Within r2SCAN, Hf$_{3}$Ru$_{2}$Zn in P4/mmm, no. 123 is found to have an average Bader volume of Hf of 13.8 Å^3, an average Bader volume of Ru of 21.4 Å^3 and an average Bader volume of Zn of 18.4 Å^3.
Within r2SCAN+U, La$_{15}$Ni$_{8}$O$_{32}$ in Cm, no. 8 is found to have a minimum nickel–oxygen bond distance d$_{min}$ of 1.89 Å and a minimum lanthanum–oxygen bond distance d$_{min}$ of 2.32 Å.
Within r2SCAN+SOC, monoclinic K2UTeO7 in P21/c is found to have an electronic band gap at the r2SCAN+SOC level of 2.09 eV.
B$_{2}$Mo$_{2}$Sc in P4/mbm, no. 127 was studied in r2SCAN, where its mean Bader charge on scandium atoms equals 1.37 e, its mean Bader charge on molybdenum atoms equals 0.33 e and its mean Bader charge on boron atoms equals -1.02 e.